Simulation summary

crystal; space group; case; method; remark; surface energy γ [J m⁻²]
(21-30) wurtzite CdTe surface; -; -; r²SCAN+rVV10; -; 0.34
(102) LuCrCoSi2 surface; P4/nmm; -; r²SCAN; -; 1.94
Tl2Sb2SeS3; P-1; (10-1) surface; r²SCAN+rVV10; perhaps lowered by a distortion; 0.26
BeAl2O4; Pnma; (100) surface; r²SCAN; -; 2.20
Nb2Mn3Be; R-3m; (11-23) surface, no spin; PBEsol; -; 3.16
(10-14) As2PoTe2 surface; R-3m; -; r²SCAN+D4; perhaps lowered by a distortion; 0.26
Ag3BiCl7; Cm; (20-1) surface; r²SCAN+rVV10; may be polar; 0.26
Mn2FeOs; P4/mmm; (111) surface; r²SCAN; -; 2.15
(001) NaCuSn2F10·2H2O surface; P1; -; r²SCAN; may be polar; 0.27
(001) KCo2N2 surface; I4/mcm; -; r²SCAN; -; 0.39
(100) LuMn4Si2 surface; P42/mnm; -; r²SCAN; -; 1.86
(100) Li12Zn7CrSi4O24 surface; Pm; without spin polarization; r²SCAN; -; 0.55